With DFT (r2SCAN), we obtain for Pt₂CuZn₃ (#164) a computed band gap of 0.0 eV.
With hybrid DFT (HSE06), we obtain for La₅Ir₂O₁₂ (#12) a computed band gap of 0.8 eV.
Calculations on GaOF (#14) with hybrid DFT (HSE06) yield a computed band gap of 5.0 eV.
When AlPO4 (phase not stated) is measured, the optical gap is 8.1 eV. With DFT (r2SCAN), we obtain for AlPO₄ (#2) a computed band gap of 6.5 eV.